Calculated properties

A W_i center in corundum (Al2O3) (charge 0, atom: Al with 6 O at 1.82 to 2.04 Å, 4.7 Å from the defect) was studied in r2SCAN meta-GGA, where its ground-state Bader charge of Al equals 2.50 e and its Bader charge difference Δq of Al (defective minus pristine crystal) equals -0.01 e.
Within r2SCAN meta-GGA, an Al atom dissolved interstitially in amorphous W50Si20N30 (relaxed from the largest voids, site-averaged) (remark: a learned potential made the glass) is found to have a QTAIM charge of Al at the saddle point of the hop with the smallest migration barrier of 2.03 e, a QTAIM atomic volume of Al at the saddle point of the hop with the smallest migration barrier of 5.5 Å3, a magnetic moment on Al at the transition state for the lowest-energy-barrier hop of 0.0 μB and a first-neighbor distance of Al at the saddle of the hop with the lowest activation energy of 2.08 Å.
Within r2SCAN meta-GGA, Al diffusion by exchange with a vacancy in tetragonal Ti2CN (I4_1/amd) (ordered-alloy cell, substitutional defect at Ti as a complex with a Ti monovacancy) is found to have a net Bader charge of the Al atom in the transition state of 2.48 e, a μ(Al) at the transition state of 0.0 μB, a defect relaxation volume in the saddle-point configuration of 3.5 Å3, a minimum Al-N distance at the transition state of 2.00 Å, a minimum Al-C distance at the transition state of 2.03 Å and a minimum Al-Ti distance at the transition state of 2.49 Å.
A F_O center in rhombohedral AlLaO3 (charge state +1) was studied in r2SCAN meta-GGA, where its mean Bader charge on 2 Al atoms at 2.0 Å from the defect centre equals 2.52 e, its atoms-in-molecules (AIM) charge of one lanthanum atom 2.6 Å from the defect's center equals 2.17 e, its mean Bader charge on 4 O atoms at 2.6 Å from the defect centre equals -1.56 e, its mean Bader charge on 4 O atoms at 2.7 Å from the defect centre equals -1.56 e, its atoms-in-molecules (AIM) charge of one lanthanum atom 2.7 Å from the defect's center equals 2.16 e and its atoms-in-molecules (AIM) charge of one lanthanum atom 2.8 Å from the defect's center equals 2.16 e.
Within r2SCAN on r2SCAN+rVV10 geometries, a surface Al atom (bonded to 6 Ru and 4 Al, and to N of the adsorbate; level with the adsorbate-free surface's top heavy atom) beside intact adsorbed pyrrole on pristine RuAl(110) (adsorption density 1.00 nm⁻²) is found to have a Bader charge on Al in the ground state of 1.98 e and a final-state partial charge on Al from Bader analysis, including the charge of the core hole of 0.74 e.
Within r2SCAN meta-GGA, an Al atom (bonded to 3 O at 1.82 to 1.95 Å and 4 W at 2.71 to 3.21 Å; 2.2 Å into the amorphous Al2O3 from the electrode's outer plane) in a stack of W(110)/a-Al2O3/W(110) (remark: one small model of the interface; the stack has a lower, rebuilt form) is found to have a Bader charge on Al in the ground state of 2.01 e and a number of electrons gained by the core-ionized atom in bands within ~1 eV of E_F of 0.12.
Within r2SCAN meta-GGA, the O_N–H_i center in wurtzite AlN (charge 0, atom: Al with 1 H at 1.69 Å, 3 N at 1.89 to 1.94 Å and 1 O at 2.02 Å, 1.7 Å from the defect) is found to have a ground-state Bader charge of Al of 2.42 e and a Bader charge difference Δq of Al (defective minus pristine crystal) of 0.02 e.
Substitutional Al on the Ir sublattice at an anti-phase boundary on (110) in cubic AlIr (Pm-3m) (R = 1/2[1-11], after in-plane sliding away from the ideal structure) was studied in r2SCAN meta-GGA, where its Bader charge of Al at the site nearest the fault plane equals 1.49 e, its nearest-neighbour distance of Al at the site closest to the fault plane equals 2.641 Å, its Bader charge on Al in the bulk-like region far from the fault equals 1.58 e, its nearest-neighbor distance of Al far from the fault equals 2.641 Å and its defect relaxation volume away from the fault, in the bulk-like region equals 2.4 Å3.
An Al atom (in C3H10AlN; bonded to H and N, and to Ni and Si of the surface) of reacted AlH3(NMe3) (split into C3H11AlN (on Ni and Si) and H (on Si)) on bare (010) surface of NiSi (space group Pnma, b < a and b < c) (adsorption density 0.89 nm⁻²) was studied in r2SCAN on r2SCAN+rVV10 geometries (remark: the thin slab distorts; the surface is metastable, as it has a lower form; other products may be lower), where its Bader charge on Al in the ground state equals 2.09 e, its final-state partial charge on Al from Bader analysis, including the charge of the core hole equals 0.99 e and its screening electrons gained by the adsorbate with the core hole (Bader count, which overstates charge transfer) equals 1.91.
an Al atom dissolved interstitially in amorphous Zr41Si11N48 (relaxed from the largest voids, site-averaged) was studied in r2SCAN meta-GGA (remark: a learned potential made the glass), where its QTAIM charge of Al at the saddle point of the hop with the smallest migration barrier equals 1.67 e, its QTAIM atomic volume of Al at the saddle point of the hop with the smallest migration barrier equals 9.3 Å3, its magnetic moment on Al at the transition state for the lowest-energy-barrier hop equals 0.0 μB and its first-neighbor distance of Al at the saddle of the hop with the lowest activation energy equals 1.92 Å.
Within r2SCAN meta-GGA, the Al_Ga–O_i center in β-Ga2O3 (charge -2, on the Ga site with 6 O at 1.94 to 2.08 Å, atom: Al with 6 O at 1.76 to 1.98 Å, part of the defect) is found to have a ground-state Bader charge of Al of 2.53 e.
Within r2SCAN meta-GGA, Al diffusion by exchange with a vacancy in cubic Nb (Im-3m) (substitutional on the Nb site, paired with V_Nb) is found to have a Bader charge on Al in the most stable configuration of -0.36 e, a magnetic moment of Al in the lowest-energy state of 0.0 μB, a relaxation volume in the lowest-energy state of -11.1 Å3 and a shortest Al-Nb distance in the lowest-energy state of 2.83 Å.
A surface Al atom (bonded to 6 Ni and 4 Al, and to Ni of the adsorbate; level with the adsorbate-free surface's top heavy atom; one of 2 alike) beside intact adsorbed Ni(CO)4 on pristine NiAl(110) (adsorption density 1.08 nm⁻²) was studied in r2SCAN on r2SCAN+rVV10 geometries (remark: partly dissociated, with a bond stretched by over 18%; at best metastable, as a reacted form is lower), where its Bader charge on Al in the ground state equals 1.54 e and its final-state partial charge on Al from Bader analysis, including the charge of the core hole equals -0.03 e.
Within r2SCAN meta-GGA, an Al_i center in cubic NbC (Fm-3m) is found to have a partial charge on aluminum from Bader analysis of 2.33 e, a local magnetic moment on Al of 0.0 μB, a relaxation volume ΔV_rel of 17.7 Å3, a nearest Al–C separation of 1.93 Å and a nearest Al–Nb separation of 2.35 Å.
The Al_Ga–Vac_Ga center in wurtzite GaN (P6_3mc) (charge -3, atom: Al with 4 N at 1.79 to 1.93 Å, part of the defect) was studied in r2SCAN meta-GGA, where its ground-state Bader charge of Al equals 2.41 e.
Within r2SCAN meta-GGA, the Al_Ga–O_i center in monoclinic ZnGaInO4 (P2/m) (Ga and Zn ordered in rows, charge -2, atom: Al with 5 O at 1.74 to 2.12 Å, part of the defect) is found to have a ground-state Bader charge of Al of 2.50 e.
Within r2SCAN+rVV10, one aluminum atom on an unsupported 1H-MoS2 monolayer with two neighbouring sulfur vacancies on the upper side (adsorption site on approach from below) is found to have a Bader partial charge of aluminum of 1.03 e, a local magnetic moment on the Al atom from Hirshfeld partitioning of 0.00 μB, a total spin magnetic moment of 1 μB, a minimum Al–S separation of 2.53 Å and a minimum Al–Mo separation of 3.24 Å.
Al on P's site in MoP (P-6m2) was studied in r2SCAN meta-GGA, where its partial charge on aluminum from Bader analysis equals 1.59 e, its local magnetic moment on Al equals 0.0 μB, its relaxation volume ΔV_rel equals 3.0 Å3, its nearest Al–Mo separation equals 2.53 Å and its nearest Al–P separation equals 3.14 Å.
An Al atom (in CH5AlN; bonded to N and C, and to 3 N of the surface) of the adsorbed product of the step N-AlMe2* + NH3 → N-AlMe(NH2)* + CH4 (earlier: AlMe3 monomer binds at N-H and loses Me as CH4) on β-Si3N4 (0001) with surface densities of 6.0 nm⁻² for NH2 and 6.0 nm⁻² for NH (adsorption density 0.67 nm⁻²) was studied in r2SCAN on r2SCAN+rVV10 geometries (remark: the product may have lower forms), where its Bader charge on Al in the ground state equals 2.40 e, its final-state partial charge on Al from Bader analysis, including the charge of the core hole equals 2.60 e and its screening electrons gained by the adsorbate with the core hole (Bader count, which overstates charge transfer) equals 0.44.
Within r2SCAN on r2SCAN+rVV10 geometries, an Al atom (bonded to O and 2 C, and to O of the surface) of intact adsorbed AlMe2(OiPr) on amorphous SiO2 with a surface Si-CH3 density of 4.1 nm⁻² (adsorption density 0.69 nm⁻²) (remark: one small patch, and a learned potential made the glass) is found to have a Bader charge on Al in the ground state of 2.35 e, a final-state partial charge on Al from Bader analysis, including the charge of the core hole of 2.56 e and a screening electrons gained by the adsorbate with the core hole (Bader count, which overstates charge transfer) of 0.19.
Within r2SCAN meta-GGA, an excess Al atom dissolved in porous OSG (SiCOH) at two methyl groups per three Si (q = 0, cell-to-cell mean) (remark: the glass is a bond-switching model) is found to have a Bader charge of aluminum (Al) at the saddle point of the diffusion hop of 1.12 e, a total magnetic moment at the transition state of migration of 1 μB, a nearest-neighbour distance of Al at the migration saddle point of 1.84 Å and a strain energy of the glass at the transition state of migration of 4.85 eV.
Within r2SCAN meta-GGA, an extra Al atom in hydrogenated amorphous silicon nitride (SiN:H) with 20% H (charge +1, mean over cells) (remark: the glass is a bond-switching model) is found to have a Bader charge of aluminum (Al) at the saddle point of the diffusion hop of 1.21 e, a total magnetic moment at the transition state of migration of 0 μB, a nearest-neighbour distance of Al at the migration saddle point of 1.96 Å and a strain energy of the glass at the transition state of migration of 1.85 eV.
An Al atom (in C5H13AlO; bonded to O and 2 C, and to Ge of the surface) of reacted AlMe2(OiPr) (inserted into a surface Ge-Si bond) on (100)-oriented Si0.5Ge0.5 in the 2×1 dimer reconstruction with one chemisorbed H at every dimer atom (adsorption density 0.82 nm⁻²) was studied in r2SCAN on r2SCAN+rVV10 geometries (remark: one random arrangement of the alloy; other products may be lower), where its Bader charge on Al in the ground state equals 2.24 e, its final-state partial charge on Al from Bader analysis, including the charge of the core hole equals 1.88 e and its screening electrons gained by the adsorbate with the core hole (Bader count, which overstates charge transfer) equals 0.81.
Al_In at the (111) intrinsic stacking fault in cubic InAs (F-43m) (charge state 0) was studied in r2SCAN (VASP), where its Bader charge of Al at the site nearest the fault plane equals 2.0 e, its d_min(Al–As) at the site closest to the fault plane equals 2.494 Å, its Al off-site displacement (site nearest the fault plane) equals 0.00 Å, its Bader charge on Al in the bulk-like region far from the fault equals 2.0 e, its minimum Al–As distance far from the fault plane equals 2.494 Å and its Al off-site displacement (far from the fault plane) equals 0.00 Å.